DFT results

| Crystal | Case | Method | Remark | Result |
|---|---|---|---|---|
| single oxygen vacancy flanked by 2 N that substitute for 2 O, near the interface of amorphous SiO2 on amorphous InGaZnO4 | 0.3 Å deep in a-SiO2, measured from interface 1 | HSE06 | one site in one model; one charge is only metastable; involves a charge at which two N have bonded as N2 or its anion; the defect moves or rebonds away from this site; includes a wider rearrangement of the stack; an unsure charge correction; this method missed its lab check | thermodynamic transition level ε(+3/+2) relative to the valence band maximum of amorphous InGaZnO4 2.82 eV |
| defect complex of N_O and H near the interface of amorphous Al2O3 on amorphous InGaZnO4 | 0.6 Å deep in a-InGaZnO4, measured from interface 2 | HISS | one site in one model; the passivant doesn't stay bonded at the defect; includes a wider rearrangement of the stack; an unsure charge correction; the same calculation in HSE06 missed its lab check | thermodynamic transition level ε(+6/0) relative to the valence band maximum of amorphous InGaZnO4 2.06 eV |